Calculated properties

Al at the Ir/TiN coincidence phase boundary with (111) planes facing each other and Ti-terminated TiN, substituting on the most open Ir site, one solute atom per 1.02 nm², matched at 16:13 surface cells, rotated by 13.9°, TiN strained by 0.8% and 0.8% / r2SCAN meta-GGA (remark: not checked against measurements; an idealized interface, with no sites tried inside the TiN) / segregation energy relative to a substitutional site in bulk Ir (negative = favorable segregation): 0.77 eV
h-ZrRuP (space group P-62m), r2SCAN structure / r2SCAN meta-GGA / areal ballistic conductance for transport normal to the (0001) plane: 0.739 ×10¹⁵ S/m² / areal ballistic conductance for transport normal to the (10-10) plane: 0.282 ×10¹⁵ S/m² / areal ballistic conductance for transport normal to the (11-20) plane: 0.281 ×10¹⁵ S/m² / areal ballistic conductance for transport normal to the (10-11) plane: 0.647 ×10¹⁵ S/m²
SiH2(NHtBu)2 adsorbed on β-Si3N4(0001) with 6.0 NH2 and 6.0 NH per nm², adsorbed without dissociation, 0.67/nm² / r2SCAN+rVV10 (remark: not checked against measurements) / adsorption energy (negative if bound): -0.72 eV
Ti (space group P63/mmc, No. 194), pure shear stress on the (0001) plane in the [1-100] direction / r2SCAN meta-GGA (remark: in r2SCAN the structure is unstable, or nearly so, even before it's strained) / shear-induced dilatation at 1.4% shear strain: 0.0 % / shear-induced dilatation at 3.5% shear strain: 0.0 % / shear-induced dilatation at 7% shear strain: -0.1 % / shear-induced dilatation at 10.5% shear strain: -0.1 % / shear-induced dilatation at 14% shear strain: -0.2 % / shear-induced dilatation at 17.5% shear strain: -0.3 %
N on O's site in amorphous In-Ga-Zn oxide (In:Ga:Zn = 10:1:1) / r2SCAN meta-GGA (remark: a learned potential made the glass; not checked against measurements, and a related check on crystals missed; a single hole may be bound too weakly) / standard deviation of the (+1/0) charge transition level over sites: 0.33 eV / standard deviation of the (0/-1) charge transition level over sites: 0.43 eV / SD over sites of the (+1/0) CTL above the VBM: 0.30 eV / SD over sites of the (0/-1) CTL above the VBM: 0.46 eV
unfunctionalized Cu2O(111), ordered monolayer of the alcohol C18H38O (R-OH → RO* + H*, R = octadecyl, H* on a surface anion), molecular coverage 3.23 nm⁻², 1 per periodic cell / BEEF-vdW on rev-vdW-DF2 geometries (remark: this kind of calculation missed its lab check; such changes were mostly too negative; a non-stoichiometric surface may be more stable; protons moved, so the layer isn't quite the equation's product; includes a rearrangement of the surface) / ΔΦ (vacuum level shift, no band bending): -1.87 eV
gas-phase dissociative ionization e⁻ + AlMe2(OtBu) → AlMe2 + OtBu⁺ (rearranged) + 2 e⁻ / PBE0-D3(BJ)//ωB97X-D3(BJ) (remark: not checked against measurements) / E_th (thermochemical, 0 K): 10.71 eV
SiF4 on the unhydroxylated, clean rutile TiO2(110) slab, coverage 0.87 per nm², reacted: split into SiF3 (on O and Ti) and F (on Ti), 1 Si-F bond opened / rev-vdW-DF2//r2SCAN+rVV10 (remark: not checked against measurements; depends on the slab's thickness; other products may be lower) / reactive adsorption energy relative to the gas-phase molecule (negative = exothermic): -1.33 eV
clean (110) facet of W, reaction IMe → C5H7N2* + H* (by C-H scission; IMe = 1,3-dimethylimidazol-2-ylidene), cell footprint 1.13 nm² / rev-vdW-DF2//r2SCAN+rVV10 (remark: r2SCAN+rVV10 missed its lab check on barriers) / activation barrier from the adsorbed state: 1.02 eV / transition-state energy relative to the separated reactants: -2.61 eV
O-doped GaAs (F-43m, 8.1×10²⁰ cm⁻³, 3.7% of As sites substituted), periodic dopants in the neutral charge state, lattice vectors of the r2SCAN-relaxed undoped host, spin-orbit effects omitted / LAK on r2SCAN geometries (remark: not checked against measurements) / CBM-referenced L-valley energy of the dopant-free host: 0.272 eV
aqueous-phase Si–O bond scission in the SiO2 model cluster Si(OH)F2-OSiH3 by H2O with the assistance of H2PO4⁻, associative pathway, 3 additional explicit waters, etchant concentration 1 mol/L / r2SCAN-D4/SMD//B3LYP-D4 (remark: this method missed its lab check) / ΔG(separated reactants → reactant complex) at 25 °C: -1.2 kJ mol⁻¹ / activation free energy from the separated reactants to the first transition state (Si–O bond formation) at 25 °C: 21.5 kJ mol⁻¹ / Gibbs energy change from the separated reactants to the first intermediate (adduct) at 25 °C: 9.9 kJ mol⁻¹ / G(TS2) − G(separated reactants) for H transfer at 25 °C: 6.6 kJ mol⁻¹ / Gibbs energy ΔG of the 2nd intermediate (addition complex) relative to the infinitely separated reactants at 25 °C: 2.7 kJ mol⁻¹ / G(INT3, adduct) − G(separated reactants) at 25 °C: 26.4 kJ mol⁻¹
gas-phase reaction AlH2(NEtMe) → AlH2(NHMe) + C2H4 / PBE0-D3(BJ) / imaginary frequency of the transition state (absolute value): 380 cm⁻¹ / C-H distance of the breaking bond at the TS: 1.906 Å / N-C distance of the breaking bond at the TS: 1.575 Å / transition-state N-H bond length (bond being formed): 1.089 Å
gaseous GeF4⁻, doublet, anion of: germanium tetrafluoride / ωB97X-D3(BJ) / Hirshfeld charge on Ge: 0.33 e / minimum Hirshfeld charge on a single F atom: -0.35 e / most positive Hirshfeld charge on a single F atom: -0.31 e / unpaired spin population on germanium from Hirshfeld analysis: 0.62 / min. Hirshfeld spin on one F atom: 0.04 / maximum Hirshfeld spin population ρ_s(F): 0.15
(211) surface of antipolar orthorhombic (Pbca) ZrO2, long axis a, with water at a chemical potential of -1.0 eV from a free molecule's energy at 0 K, lowest termination found / r2SCAN+rVV10 (remark: not checked against measurements) / water coverage: 8.8 H2O per nm²
Br7Ta3 (space group Cmce, No. 64) / rev-vdW-DF2 (remark: not checked against measurements) / ΔH_f(298 K) from Ta(s) and Br2(g, 1 bar), harmonic approximation: -1.088 eV per atom
Si(100)-(2×1):H with one H per dimer Si, ordered monolayer of the alkyne C10H18 (Si-H* + R-C≡CH → Si-CH=CHR*, R = octyl), molecular coverage 3.38 nm⁻², 2 per periodic cell / rev-vdW-DF2 (remark: this kind of calculation missed its lab check) / film thickness from the topmost atom of the uncoated substrate to the topmost atom of the monolayer, ignoring hydrogen: 8.7 Å